InSb2Se (space group R3m), two-dimensional (2D) nanosheet, 2L; HSE06+D3(BJ); computed VBM–CBM gap: 0.00 eV
BaMgAg, (001) thin film, ~9 Å thick, indexed on the ordered crystal's axes; r2SCAN; computed VBM–CBM gap: 0.00 eV